DFT results

According to r2SCAN ΔSCF on r2SCAN+rVV10 geometries, a surface N atom (bonded to 2 H and Al, and to Al of the adsorbate; accepting an H bond from N, donating 2 H bonds to N; 0.1 Å above the adsorbate-free surface's top heavy atom) beside intact adsorbed AlMe2Cl on AlN(0001) with 75% NH₂ and 25% NH₃ on the top-layer Al sites (coverage 1.00 × 10¹⁴ cm⁻²) (remark: its lab check passed, but had no case like this; the slab has an unscreened polarization field) has a final-state term of ΔE_B(N 1s) relative to the substrate peak of 0.66 eV.